First-principles data

compound & space group & functional & remark & formation energy from the elements [eV/atom] \\
\hline
Ge₂InS₅Sc & P3m1 & r2SCAN+rVV10 & - & -0.92 \\
ClHg₂I & I4mm & rev-vdW-DF2 & - & -0.52 \\
Fe4Co3Ni & P4/mmm & LAK & doubtful: it includes the strain energy of another functional's geometry & -0.19 \\
HfLi₂MoO₆ & R3 & GGA-PBEsol & - & -2.59 \\
O₆Si₂Ti & C222 & r²SCAN & doubtful: it includes the strain energy of another functional's geometry & -3.08 \\
AsPt₅Zn & P4/mmm & GGA-PBE & - & -0.30 \\
S₄Ta₃ & P6₃/m & GGA-PBE & - & -0.99 \\
SrNi2As2 & P4/nmm & GGA-PBE & doubtful: it includes the strain energy of another functional's geometry & -0.59 \\
Ba₂O₆TiZr & Fm-3m & AM05 & doubtful: it includes the strain energy of another functional's geometry & -3.35 \\
Ru₂Si₂SrTa & P4mm & MACE-MPA-0 (machine-learned potential) & - & -0.29 \\
Zn4GeSi3N8 & P-4 & PET-OMAD-S (machine-learned potential) & - & -0.78 \\
GeSiW & Cm & GGA-PBEsol & doubtful: it includes the strain energy of another functional's geometry & -0.21 \\